First-principles data

[DFT-PBE] HfTi3O8 (space group Cmmm), +0.75% biaxial strain in the (010) plane: hole effective mass (harmonic mean over directions) = 2.460 mₑ, energy relative to the unstrained structure = 2.234 meV per atom, average in-plane stress (σxx + σyy)/2 (tensile > 0) = 4.202 GPa
[DFT-PBEsol] Ba2HfZrO6 (space group P4/mmm) (remark: doubtful): hole effective mass (harmonic mean over directions) = 1.210 mₑ
[DFT-PBE] TiO2 (space group Pnma), -1.5% biaxial strain in the (001) plane: hole effective mass (harmonic mean over directions) = 2.776 mₑ, energy relative to the unstrained structure = 0.629 meV per atom, average in-plane stress (σxx + σyy)/2 (tensile > 0) = -0.344 GPa [experimental value: unstrained TiO2 (anatase, I41/amd): hole mass = 0.8 m_e (298 K)]
[PBEsol+D3] Mg2CdZn3O6 (space group P3m1), +2% biaxial strain in the (11-20) plane: hole effective mass (harmonic mean over directions) = 1.099 mₑ, energy relative to the unstrained structure = 7.615 meV per atom, average in-plane stress (σxx + σyy)/2 (tensile > 0) = 5.918 GPa